r2SCAN + spin-orbit coupling gives positive charge carriers (holes) in ScAgSrS3 (No. 11) (remark: The undoped crystal's own electrons and holes change the coefficient by 10 μV/K or more up to 10¹⁸ per cm³ at 900 K, and the second set's often at heavier doping and lower temperature too. Those values hang on the gap, and on giving electrons and holes the same relaxation time. r2SCAN usually makes a gap too narrow. HSE06 gives these bands a gap of 1.61 eV) a Seebeck coefficient at 900 K and a carrier concentration of 1e+18 cm⁻³ of 522 μV/K, a Seebeck coefficient at 900 K and a carrier concentration of 1e+19 cm⁻³ of 459 μV/K, a Seebeck coefficient at 900 K and a carrier concentration of 1e+20 cm⁻³ of 264 μV/K and a Seebeck coefficient at 900 K and a carrier concentration of 1e+21 cm⁻³ of 79 μV/K.
r2SCAN + spin-orbit coupling predicts that AlGa2Te3 (No. 12) has a n_i at 900 K of 1e+16 per cm³.
DFT (r2SCAN) predicts that NbCuS3 (No. 62) has a highest polar longitudinal optical phonon frequency of 440 1/cm.
r2SCAN + spin-orbit coupling predicts that FeNbP (No. 62) (remark: The undoped crystal's own electrons and holes change the coefficient by 10 μV/K or more up to 10²¹ per cm³ at 300 K, up to 10²¹ at 600 K and up to 10²¹ at 900 K, and the second set's often at heavier doping and lower temperature too. Those values, of which some even have their sign reversed, hang on the overlap, and on giving electrons and holes the same relaxation time. r2SCAN can close a real gap) has an intrinsic c-axis thermopower at 300 K of 5 μV/K, an intrinsic c-axis thermopower at 600 K of 13 μV/K and an intrinsic c-axis thermopower at 900 K of 22 μV/K.
r2SCAN + spin-orbit coupling predicts that ordered GaSb0.5P0.5 (No. 115) (remark: The undoped crystal's own electrons and holes change the coefficient by 10 μV/K or more up to 10¹⁸ per cm³ at 600 K and up to 10¹⁹ at 900 K, and the second set's often at heavier doping and lower temperature too. Those values, of which some even have their sign reversed, hang on the gap, and on giving electrons and holes the same relaxation time. r2SCAN usually makes a gap too narrow. HSE06 gives these bands a gap of 0.68 eV) has an intrinsic Seebeck coefficient along the a axis at 300 K of -164 μV/K, an intrinsic Seebeck coefficient along the a axis at 600 K of -131 μV/K, an intrinsic Seebeck coefficient along the a axis at 900 K of -102 μV/K, an intrinsic c-axis thermopower at 300 K of -410 μV/K, an intrinsic c-axis thermopower at 600 K of -199 μV/K and an intrinsic c-axis thermopower at 900 K of -118 μV/K.
r2SCAN + spin-orbit coupling gives electrons as charge carriers in Ga3AsTeSe2 (No. 8) (remark: The undoped crystal's own electrons and holes change the coefficient by 10 μV/K or more up to 10¹⁸ per cm³ at 600 K and up to 10¹⁸ at 900 K, and the second set's often at heavier doping and lower temperature too. Those values hang on the gap, and on giving electrons and holes the same relaxation time. r2SCAN usually makes a gap too narrow. HSE06 gives these bands a gap of 0.85 eV) a Seebeck coefficient at 300 K and a carrier concentration of 1e+18 cm⁻³ of -226 μV/K, a Seebeck coefficient at 300 K and a carrier concentration of 1e+19 cm⁻³ of -81 μV/K and a Seebeck coefficient at 300 K and a carrier concentration of 1e+20 cm⁻³ of -43 μV/K.
DFT (r2SCAN) predicts that In4NiSr (No. 63) has an average on-site IFC (Sr) of 70 N/m, an average on-site IFC (Ni) of 91 N/m and an average on-site IFC (In) of 72 N/m.
DFT (r2SCAN) gives ScSe2 (No. 12) (for T = 600 K) a lattice contribution to the thermal conductivity parallel to a of 2.4 W m⁻¹ K⁻¹, a lattice thermal conductivity along the b axis of 2.1 W m⁻¹ K⁻¹ and a κ_ph ∥ c of 2.7 W m⁻¹ K⁻¹.
DFT (r2SCAN) predicts that Nd2Tc2O7 (Fd-3m) (at 600 K) has a cubic anharmonic force as a percentage of the harmonic force at classical thermal displacements of 20, a 100 × τ_4ph⁻¹/τ_total⁻¹ for heat-carrying modes of 20 and a percent of lattice heat conduction due to interband phonon tunneling of 26.
DFT (r2SCAN) gives GeSi (C2/m) (at 600 K) a cutoff frequency for 50% of the phonon heat transport of 54 1/cm and a cutoff frequency for 90% of the phonon heat transport of 118 1/cm.
DFT (r2SCAN) predicts that K2PbO6H6 (No. 148) has a K-projected ⟨ω_ph⟩ of 119 1/cm, a Pb-projected ⟨ω_ph⟩ of 124 1/cm, an O-projected ⟨ω_ph⟩ of 356 1/cm and a H-projected ⟨ω_ph⟩ of 1672 1/cm.
DFT (r2SCAN) gives GdSr2O4 (No. 55) a vibrational Helmholtz energy A_vib at 50 K of 45 meV per atom, a vibrational Helmholtz energy A_vib at 100 K of 43 meV per atom, a vibrational Helmholtz energy A_vib at 200 K of 30 meV per atom, a vibrational Helmholtz energy A_vib at 298 K of 7 meV per atom, a vibrational Helmholtz energy A_vib at 600 K of -102 meV per atom and a vibrational Helmholtz energy A_vib at 1000 K of -305 meV per atom.
r2SCAN+U and HSE06 gives NiMgF5 (No. 15) a highest polar longitudinal optical phonon frequency of 763 1/cm.
HSE06 + spin-orbit coupling gives holes in Cu2InGaS4 (I-4) a Seebeck coefficient at 300 K and a carrier concentration of 1e+18 cm⁻³ of 614 μV/K, a Seebeck coefficient at 300 K and a carrier concentration of 1e+19 cm⁻³ of 416 μV/K, a Seebeck coefficient at 300 K and a carrier concentration of 1e+20 cm⁻³ of 224 μV/K and a Seebeck coefficient at 300 K and a carrier concentration of 1e+21 cm⁻³ of 73 μV/K.
DFT (r2SCAN) predicts that LiTa3O8 (P21/c) has a vibrational Helmholtz energy A_vib at 50 K of 70 meV per atom, a vibrational Helmholtz energy A_vib at 100 K of 69 meV per atom, a vibrational Helmholtz energy A_vib at 200 K of 60 meV per atom, a vibrational Helmholtz energy A_vib at 298 K of 44 meV per atom, a vibrational Helmholtz energy A_vib at 600 K of -39 meV per atom and a vibrational Helmholtz energy A_vib at 1000 K of -205 meV per atom.
DFT (r2SCAN) gives Cu (No. 225) (for T = 300 K) (remark: metallic, and in good metals electrons carry most of the heat; the lattice part leaves out scattering by electrons, so may be too high) an electronic contribution to the thermal conductivity at 300 K (Wiedemann–Franz law) of 430 W m⁻¹ K⁻¹, a lattice heat conductivity of 17 W m⁻¹ K⁻¹, an isotopically pure κ_ph of 18 W m⁻¹ K⁻¹, a polycrystalline lattice thermal conductivity (100 nm grain size) of 15 W m⁻¹ K⁻¹, a lattice thermal diffusivity α_L of 5.1 mm²/s, a ρc_v of 3.41 MJ/(m³ K) and an anharmonic phonon linewidth as a percentage of phonon frequency (weighted by heat capacity) of 1.4. In experiments on it, the thermal conductivity is 390 W/(m K) (fcc, 293 to 373 K).